Computed values

With HSE06, we obtain for orthorhombic Ag2CaGa (space group Pnma) (remark: doubtful: it includes the strain energy of another functional's geometry) a formation energy from the elements of -0.3 eV per atom.